First-principles data

* La$_{12}$Ni$_{6}$P (Im$\bar{3}$, #204): DFT (r2SCAN) N_5d(E$_{F}$) of La in states/(eV·La atom) 1.23, N_4f(E$_{F}$) of La in states/(eV·La atom) 0.13, N_3d(E$_{F}$) of Ni in states/(eV·Ni atom) 0.27, N_3p(E$_{F}$) of P in states/(eV·P atom) 0.33
* RhGaGe (F$\bar{4}$3m, #216): DFT (r2SCAN) average atomic basin volume of rhodium from Bader analysis 19.3 Å³, average atomic basin volume of gallium from Bader analysis 14.2 Å³, average atomic basin volume of germanium from Bader analysis 17.0 Å³
* BaAg$_{2}$GeSe$_{2}$S$_{2}$ (Fmm2, #42): hybrid DFT (HSE06) calculated minimum direct band gap 1.69 eV, calculated band gap in the presence of spin-orbit coupling 1.24 eV
* K$_{3}$TmSb$_{2}$O$_{6}$ (P$\bar{3}$m1, #164): DFT (r2SCAN) (remark: 4f levels left out) energy above the hull (EAH) 0.0 meV per atom, mass density 4.72 g cm⁻³, spin-orbit-corrected formation energy per atom -2.198 eV/atom
* K$_{3}$La(AsO$_{4}$)$_{2}$ (P2$_{1}$, #4): DFT (r2SCAN) energy above the hull (EAH) 0.0 meV per atom, cohesive energy of the solid 4.73 eV/atom, mass density 3.98 g cm⁻³
* K$_{3}$Ir$_{2}$O$_{6}$ (R$\bar{3}$, #148): DFT (r2SCAN) elastic constant C$_{15}$ -0.9 GPa
* RbCaScCl$_{6}$ (P$\bar{3}$1c, #163): r2SCAN+rVV10 ΔH$_{f}$ -2.58 eV/atom
* Mg4FeO5 (P-1): hybrid DFT (HSE06) calculated bandgap 3.43 eV
* SmYO$_{2}$Br$_{2}$ (P4mm, #99): r2SCAN+rVV10 (remark: 4f levels left out) energy above the hull (EAH) 4 meV per atom, mass density 5.85 g cm⁻³
* Mn$_{2}$VSe$_{4}$ (C2/m, #12): DFT (r2SCAN) mean Bader effective charge Q$_{B}$ of Mn 1.18 e, mean Bader effective charge Q$_{B}$ of V 1.34 e, mean Bader effective charge Q$_{B}$ of Se -0.93 e
* NaCd(BF$_{4}$)F$_{2}$ (C2, #5): hybrid DFT (HSE06) calculated bandgap 6.32 eV
* La$_{2}$IrGa$_{10}$ (I4/mmm, #139): DFT (r2SCAN) Ga 4s PDOS per atom integrated over occupied states 1.0, barycentre of the filled part of the Ga 4s band referenced to the Fermi energy -6.79 eV, Ga 4p PDOS per atom integrated over occupied states 2.0, barycentre of the filled part of the Ga 4p band referenced to the Fermi energy -3.60 eV
* LaNi$_{3}$Pt$_{2}$ (Cmmm, #65): DFT (r2SCAN) V$_{zz}$(La) 7.35 ×10²¹ V/m², La-site field-gradient asymmetry parameter 0.46, La quadrupolar coupling magnitude 36.6 MHz, La NQR frequency ν$_{NQR}$ (highest line) 7.67 MHz
* Ba$_{2}$BiAt (R$\bar{3}$m, #166): r2SCAN+rVV10 mass density 6.06 g cm⁻³
* MgMnSe2 (P4/mmm): DFT (r2SCAN) in-plane (ab) hole effective mass 0.65 mₑ, hole effective mass along c 0.56 mₑ
* ordered AuI$_{0.25}$Cl$_{0.75}$ (Cmm2, #35): r2SCAN+rVV10 energy above the hull (EAH) 28 meV per atom, cohesive energy of the solid 2.81 eV/atom, mass density 8.09 g cm⁻³, spin-orbit-corrected formation energy per atom -0.201 eV/atom
* Y$_{2}$IrGe (P2$_{1}$/m, #11): DFT (r2SCAN) Y 4d PDOS per atom integrated over occupied states 2.0, barycentre of the filled part of the Y 4d band referenced to the Fermi energy -2.06 eV, Ir 5d PDOS per atom integrated over occupied states 8.1, barycentre of the filled part of the Ir 5d band referenced to the Fermi energy -2.41 eV, Ge 4s PDOS per atom integrated over occupied states 1.4, barycentre of the filled part of the Ge 4s band referenced to the Fermi energy -8.59 eV
* Na$_{2}$MgMnCl$_{6}$ (R3, #146): r2SCAN+U shifted to the HSE06 gap direct absorption onset at α = 1 μm⁻¹ 5.69 eV, calculated absorption onset relative to the band gap 0.01 eV, direct absorption onset at α = 10 μm⁻¹ 6.40 eV, direct absorption coefficient at 589 nm 0.00 per μm, ideal PCE at 0.5 μm absorber thickness (direct transitions only) 0.0 %
* Sc$_{8}$P$_{4}$Se$_{3}$ (C2/m, #12): DFT (r2SCAN) N_3d(E$_{F}$) of Sc in states/(eV·Sc atom) 0.74, N_3p(E$_{F}$) of P in states/(eV·P atom) 0.066, N_4p(E$_{F}$) of Se in states/(eV·Se atom) 0.066
* KSrScSi2O7 (P21/c): DFT (r2SCAN) ΔH$_{f}$ -3.23 eV/atom
* SrCu$_{4}$Si$_{2}$ (Cmmm, #65): DFT (r2SCAN) ΔH$_{f}$ -0.23 eV/atom
* LiCa$_{2}$Si$_{3}$ (Pnnm, #58): DFT (r2SCAN) L* 69, CIELAB a* 1, b* (CIELAB color) -1, CIELAB chroma 1
* ZnInAlSe$_{4}$ (I$\bar{4}$, #82): r2SCAN+rVV10 elastic constant C$_{16}$ 0.7 GPa
* Y$_{3}$Mg$_{3}$CuGe$_{2}$ (P$\bar{6}$2m, #189): DFT (r2SCAN) mean Bader effective charge Q$_{B}$ of Y 1.54 e, mean Bader effective charge Q$_{B}$ of Mg 1.40 e, mean Bader effective charge Q$_{B}$ of Cu -3.54 e, mean Bader effective charge Q$_{B}$ of Ge -2.64 e
* MnSb$_{2}$S$_{4}$ (C2/m, #12): r2SCAN+rVV10 absolute local spin moment on Mn including SOC 4.29 Bohr magnetons
* ordered Cd$_{0.5}$Zn$_{0.5}$NiF$_{4}$ (Cmmm, #65): hybrid DFT (HSE06) magnitude of the largest Ni magnetic moment within atomic spheres 1.76 Bohr magnetons
* C$_{17}$H$_{11}$ClO$_{2}$ (P2$_{1}$, #4): r2SCAN+rVV10 electron DOS mass m$_{de}$ 7.6 mₑ, conduction band effective density of states N$_{c}$ at 300 K 5.2e+20 cm⁻³, energy distance from the lowest conduction band to the next 0.00 eV, hole mass 17 mₑ, m*$_{DOS}$,h 15 mₑ, valence band effective density of states N$_{v}$ at 300 K 1.5e+21 cm⁻³
* AgBS$_{4}$O$_{14}$ (P2$_{1}$/c, #14): DFT (r2SCAN) V$_{zz}$(Ag) -2.74 ×10²¹ V/m², Ag-site field-gradient asymmetry parameter 0.62, V$_{zz}$(B) -0.34 ×10²¹ V/m², B-site field-gradient asymmetry parameter 0.62, B quadrupolar coupling magnitude 0.333 MHz, B NQR frequency ν$_{NQR}$ (highest line) 0.177 MHz
* Li$_{5}$AmO$_{6}$ (C2/m, #12): DFT (r2SCAN) electron DOS mass m$_{de}$ 2.1 mₑ, conduction band effective density of states N$_{c}$ at 300 K 7.4e+19 cm⁻³, energy separation to the next conduction band of the same spin 0.27 eV, exchange splitting between the conduction band minima of the two spin channels 1.17 eV, hole mass 4.6 mₑ, m*$_{DOS}$,h 3.2 mₑ
* Ca2MgIr2Sn3 (Cm), 193Ir Mössbauer spectrum: DFT (r2SCAN) average Mössbauer isomer shift (IS) referenced to iridium metal 0.19 mm/s
* Sr2Ga3Ge4 (Cmce): DFT (r2SCAN) real part of the dielectric constant at a wavelength of 633 nm -8.6, ε$_{2}$ at 633 nm 27
* CsBaInCl$_{6}$ (P$\bar{3}$1c, #163): r2SCAN+rVV10 energy above the hull (EAH) 100 meV per atom, cohesive energy of the solid 3.64 eV/atom, mass density 3.04 g cm⁻³